Q: What does DFT-r2SCAN give for IrBr₃ (space group C2/m)?
A: The theoretical lowest direct band-gap energy E_dir is 1.849 eV.

Q: What does DFT-HSE06 give for Ti3WRu4 (space group Pmmm)?
A: The average volume per atom is 14 Å^3/atom.

Task: estimate the PBEsol+DMFT result for Y3FeSb (space group Pm-3m).
Answer: max. long-lived d moment (PM state) 0.187 Bohr magnetons, largest instantaneous d-shell magnetic moment 1.645 Bohr magnetons and quasiparticle mass enhancement factor m*/mb 1.073

Task: estimate the DFT-r2SCAN result for KRhO₂ (space group P3̄m1).
Answer: formation energy -1.2 eV atom⁻¹